Calculated properties

crystal; system; functional; remark; result
single-layer MoS2 with 5.7 adsorbed O atoms per nm²; 1.40 nm² cell; rev-vdW-DF2//r2SCAN+rVV10; a rebuilt layer, which a real surface needn't reach; shift of the vacuum level from the unmodified surface (against the potential deep in the slab) 1.68 eV
Gd,Ce-codoped polar orthorhombic (Pca2_1) HfO2 with Gd on 12.5% and Ce on 6.25% of the cation sites and compensating vacancies on 3.12% of the O sites; stress-free, one quasi-random Hf26Gd4Ce2O62 cell; r²SCAN; "not checked against measurements; the polar phase is strongly distorted"; "Hill bulk modulus 207 GPa; Hill shear modulus 87 GPa"
amorphous Si3N4 with 4.3 NH2 and 4.3 NH per nm², carrying the product of N-H* + Ru(EtCp)2 → N-Ru(EtCp)* + EtCpH; H2 adsorbed, 1.16 nm² cell; r2SCAN+rVV10; "not checked against measurements; one patch of a glass that a learned potential made; the precursor's own reaction is doubtful; the slab has a lower form"; molecular adsorption energy (negative if bound) -0.11 eV
the gas-phase dissociation MoOCl(OMe) → MoO(OMe) + Cl; -; CCSD(T)//ωB97X-D3(BJ); "not checked against measurements; some of this molecule's thresholds have a large triples correction"; bond dissociation energy at 0 K 4.27 eV
reaction CO* → C* + O* on Al-terminated θ-CuAl2(001); -; optB88-vdW//rev-vdW-DF2; not checked against measurements; reaction energy (each species adsorbed separately) -2.22 eV
polar orthorhombic Hf0.5Zr0.5O2 (space group 29) with cation-site Y at 6.25% and compensating O vacancies on 1.56% of the O sublattice; (111) film at +2% biaxial strain, one quasi-random Hf15Zr15Y2O63 cell, uniform polarization reversal with the polar and spacer layers swapping roles; r2SCAN+rVV10; "this method missed its lab check; real films switch at far lower fields"; "intrinsic coercive field from the path's steepest slope (forward) 7.6 MV/cm; intrinsic coercive field from the path's steepest slope (backward) 5.9 MV/cm"
diamond (C); Mg in an interstitial position (Mg_i), charge +2, no free-carrier scattering; r2SCAN + T-matrix and Boltzmann transport; this method missed its lab check on dopants that give free carriers; "threshold defect concentration (lowering the lattice thermal conductivity at 300 K by 10%) 1.2e+18 cm⁻³; threshold defect concentration (lowering the lattice thermal conductivity at 300 K by 50%) 1.6e+19 cm⁻³"
Y,V-codoped polar orthorhombic ZrO2 (Pca2₁) with 9.38% Y and 9.38% V on the cation sites; stress-free, one quasi-random Zr26Y3V3O64 cell, single domain, axis 1 the long one and 3 along the polarization as counted from fluorite; r2SCAN+rVV10; the polar phase is strongly distorted; clamped-ion elastic constant C33 425 GPa
gaseous MoFCl⁺; quartet, cation of: chlorofluoromolybdenum; ωB97X-D3(BJ); -; "Mo-F distance 1.790 Å; Mo-Cl distance 2.152 Å; Cl-Mo-F angle 134 degrees"
Si dangling bond (backed by three N) near the interface of SiO2 on Si3N4; 2.0 Å into the amorphous Si3N4 from interface 1, total charge 0, reaction: Si-H → bare Si + H on a nearby anion; HISS; "one path at one site in one model; not checked against measurements"; forward barrier 3.64 eV
dissociative electron ionisation of an isolated TeCl4 molecule giving neutral TeCl3, Cl⁺ and 2 outgoing electrons; -; CCSD(T)//ωB97X-D3(BJ); not checked against measurements; thermochemical threshold energy at 0 K 15.41 eV
pristine Mo(110); "MoCl5 adsorbed on a full inhibitor layer of 2,2,6,6-tetramethyl-3,5-heptanedione (enol) (bound by Hthd → C11H19O2* + ½ H2; 1.3 per nm²), 1.54 nm² cell"; transition-state theory on rev-vdW-DF2//r2SCAN+rVV10; "not checked against measurements; its electronic state is in doubt; with estimated vibrations"; "Arrhenius activation energy of molecular desorption (400 °C) 5.53 eV; log10 of the rate constant of molecular desorption in s⁻¹ (250 °C) -35.2; log10 of the rate constant of molecular desorption in s⁻¹ (400 °C) -23.3; log10 of the rate constant of molecular desorption in s⁻¹ (550 °C) -15.8"